Simulation summary

tetragonal La₃MgN₃ (lanthanum magnesium nitride) (space group P4/mmm); r2SCAN; states at the Fermi level per eV per atom of its element (La 5d) 0.47; states at the Fermi level per eV per atom of its element (La 4f) 0.055; states at the Fermi level per eV per atom of its element (N 2p) 0.15